Calculated properties

Q: What does r²SCAN give for Ba2IrAuGe (P4/nmm, tetragonal)?
A: The interband ε2 (0.5 eV) is 49, the interband ε2 (0.75 eV) is 34, the interband ε2 (1 eV) is 20, the interband ε2 (1.25 eV) is 16, the interband ε2 (1.5 eV) is 13 and the interband ε2 (2 eV) is 10.

Task: estimate the r²SCAN result for plutonium disilicide (PuSi2) (P6/mmm, hexagonal).
Answer: colour CIELAB (L*) 81, colour CIELAB (a*) 2, colour CIELAB (b*) 2 and colour CIELAB (C*) 3

Task: estimate the r²SCAN result for Co8Au (I4/mmm, tetragonal).
Answer: mean interband ε2 from 800 to 2500 nm 44

Q: What does r²SCAN+rVV10 give for Cs2Ce2CrSe6 (C2/m, monoclinic)?
A: The nearest neighbours (Cr–Se) is 2.62 Å, the nearest neighbours (Ce–Se) is 2.90 Å and the nearest neighbours (Cs–Se) is 3.56 Å.

Task: estimate the r²SCAN+rVV10 result for Ra3CeSe7 (Imm2, orthorhombic).
Answer: field gradient Vzz (Ce) -4.29 ×10²¹ V/m² and field gradient's asymmetry (Ce) 0.21

Task: estimate the r²SCAN result for ordered Ba0.2Ca0.8Zn (P4/mmm, tetragonal).
Answer: reflectance (450 nm) 57 %, reflectance (550 nm) 59 %, reflectance (633 nm) 55 % and reflectance (650 nm) 57 %

Q: What does r²SCAN give for Sc3Sn7 (Cmmm, orthorhombic)?
A: The plasma frequency is 3.88 eV, the rms Fermi velocity is 6.28 ×10⁵ m/s, the resistivity times mean free path is 22.2 ×10⁻¹⁶ Ω m², the lowest plasma frequency is 2.83 eV, the highest plasma frequency is 4.39 eV and the resistivity times mean free path along best axis is 17.9 ×10⁻¹⁶ Ω m².

Q: What does r²SCAN shifted to the HSE06 gap give for cubic SrZrO3 (Pm-3m)?
A: The onset of direct absorption at 10 per μm is 5.83 eV, the direct absorption at 589 nm is 0.00 per μm and the efficiency of an ideal solar cell 0.5 μm thick by direct absorption is 0.0 %.

Task: estimate the r²SCAN+rVV10 result for barium diselenide (BaSe2) (C2/m, monoclinic).
Answer: energy above hull 45 meV/atom, cohesive energy 4.14 eV/atom and density 5.15 g/cm³
Experiment gives BaSe2 (ThC2 type, C2/c) a density of 4.94 g/cm³ (X-ray diffraction).

Task: estimate the r²SCAN result for ordered In0.5Al0.5P (I-42d, tetragonal).
Answer: shear modulus 42.4 GPa, Young's modulus 108 GPa, Poisson ratio 0.27, density 3.69 g/cm³, hydrostatic bulk modulus 79.2 GPa and universal anisotropy index 0.57

Q: What does r²SCAN give for Cu6TaVSe8 (P-4m2, tetragonal)?
A: The quadrupole coupling size (V) is 0.307 MHz and the highest NQR line (V) is 0.066 MHz.

Task: estimate the r²SCAN result for NpFeC2 (Amm2, orthorhombic).
Answer: energy of formation -0.15 eV/atom